Simulation summary

When K₂HgO₂ (I4/mmm) is calculated with r2SCAN, the high-frequency dielectric constant ε_∞ (r2SCAN) is 2.98.

When TaS₅ (Cmcm) is calculated with rev-vdW-DF2, the net magnetic moment μ is 0.00 Bohr magnetons per atom.

We ran PBEsol on Y₄AsTe₃ (Cmmm) and found that its G is 36 GPa and its E-modulus is 92 GPa.

When Th3CoCd3 (Fd-3m) is calculated with r2SCAN, the density is 10.19 g cm⁻³, the decomposition energy (negative if stable) is -35 meV atom⁻¹, the cohesive energy per atom is 3.91 eV atom⁻¹ and the DOS(E_F) is 0.67 per eV per atom.

When CePd5As (R-3) is calculated with r2SCAN, the E_f is -0.66 eV atom⁻¹.

When a TbCuW₂O₈(100) slab (P1̄) is calculated with r2SCAN (remark: 4f levels left out), the IP is 5.31 eV.

When the (11-20) surface of MgMnTe2 (R3m) is calculated with r²SCAN+rVV10, the E_surf is 0.49 J m-2.

We ran r2SCAN on Pd5Al2 (Ibam) and found that its elongation of the Wulff shape is 1, its flatness of the minimum-surface-energy crystal shape is 1.062, its percentage of total facet area from the dominant form in the equilibrium morphology is 18 %, its surface energy weighted by Wulff facet area fractions is 1.57 J m-2, its formation energy ΔE_f for a 5 nm crystallite is -0.518 eV atom⁻¹ and its degree of sphericity of the equilibrium crystal habit is 0.97.

We ran HSE06 on TmHI₂ (P6₃/mmc) (remark: 4f levels left out) and found that its calculated min. direct gap is 4.01 eV and its calculated E_g^SOC is 3.48 eV.

When AlSiCN (Pmn21) is calculated with HSE06+D3, the calculated E_gap is 4.09 eV.

When Lu2Ni2Al (Immm) is calculated with LDA, the E_f is -0.60 eV atom⁻¹.

We ran r2SCAN on Zr₆O₂N (Pnnm) and found that its G is 105 GPa and its E-modulus is 260 GPa.

When a ZnAlPSe(011̄8) slab (R3m) is calculated with HSE06, as a correction to r²SCAN+rVV10, the IP (HSE06) is 6.26 eV and the E_vac − E_CBM (HSE06, most stable face) is 3.40 eV.

When the (10-110) surface of PbSn4Te5 (R-3m) is calculated with r²SCAN+rVV10, the depth of the valence band maximum below the vacuum level in semilocal DFT is 3.99 eV and the χ (semilocal DFT) is 3.77 eV.

When B2 RuGa (Pm3̄m) is calculated with r2SCAN, the average formation energy E_f for a vacancy set is 0.91 eV.

When CaEuN₂ (C2/m) is calculated with r²SCAN+rVV10, the bulk modulus B is 59 GPa.

When Sm3BiO6 (R-3) is calculated with HSE06 (remark: 4f levels left out), the calculated min. direct gap is 3.86 eV and the calculated E_g^SOC is 3.50 eV.

We ran r2SCAN on MoGeSi (P4/nmm) and found that its G is 141 GPa and its E-modulus is 337 GPa.

When a thortveitite-type In₂Si₂O₇(110) slab is calculated with band alignment in G0W0 (on r²SCAN's bands), the E_vac − E_CBM (G_0W_0) is 3.71 eV, the CBM energy above the H⁺/H₂ redox level at pH 7 (G₀W₀) is 0.32 eV, the O₂/H₂O redox energy at pH 7 relative to the G0W0 quasiparticle VBM is 4.20 eV and the lesser of the water reduction and oxidation margins at pH 7 from G_0W_0 band edges of the most stable face is 0.32 eV.

When a HfZr₄N(202̄3) slab (P6₃/mmc) is calculated with r2SCAN, the E_surf is 1.90 J m-2.

We ran r2SCAN on Ba6PtTi5O18 (P3m1) and found that its net magnetic moment μ is 0.00 Bohr magnetons per atom.

When BiInS₂ (P2₁/m) is calculated with r2SCAN, the bulk modulus B is 47 GPa.

We ran HSE06 on Sb3AsS6 (R3m) and found that its calculated E_gap is 0.62 eV.

We ran r2SCAN on Sc₂RhGa₈ (P4/mmm) and found that its E_f is -0.56 eV atom⁻¹.

We ran r2SCAN on Bi₃AuSe₂ (P3̄m1) and found that its net magnetic moment μ is 0.00 Bohr magnetons per atom.

Measurements on SrSnO3 (orthorhombic, Pnma) find an optical gap of 3.88 eV (powder, UV-Vis reflectance). We ran DD-RSH-CAM on cubic SrSnO3 (Pm-3m) and found that its calculated DD-RSH-CAM band gap is 4.66 eV.

When Ag₇PbCr₈Zr₈S₃₂ (Fmm2) is calculated with r2SCAN (remark: the magnetic order is undecided), the site magnetic moment (max.) is 2.80 Bohr magnetons, the magnetisation μ_0M is 0.01 T, the absolute spin polarisation at the Fermi level is 28 % and the energy change from FM to the most stable non-FM ordering is -1 meV per magnetic atom.

When the (10-10) surface of Li2SrSiO4 (P3121) is calculated with r2SCAN, the energy of adsorption of H₂O at a metal or metalloid ion site is -1.26 eV, the energy of adsorption of NH₃ at a metal or metalloid ion site is -0.83 eV and the adsorption energy difference (H₂O minus NH₃) at a metal or metalloid cation site is -0.43 eV.

We ran r2SCAN on the (20-1) surface of Sr3MgAu3 (C2/m) (remark: on (20−1), C next to Sr, H to Au and Sr) and found that its r2SCAN activation energy for dissociation of adsorbed CH₄ is 1.33 eV, its ΔE‡_diss from CH₄(g) (r²SCAN) is 1.206 eV and its transition-state (TS) energy for CH₄ splitting at the r2SCAN level is 1.21 eV.

We ran r²SCAN+U on Ti6Nb17MoO36 (P1) and found that its density is 5.37 g cm⁻³ and its decomposition energy (negative if stable) is 21 meV atom⁻¹.

When Cd₄ZnS₅ (Cmc2₁) is calculated with r2SCAN, the density is 4.66 g cm⁻³, the decomposition energy (negative if stable) is 5 meV atom⁻¹ and the cohesive energy per atom is 2.89 eV atom⁻¹.

When RbUO₃ (Pm3̄m) is calculated with r2SCAN, the G is 75 GPa and the E-modulus is 193 GPa.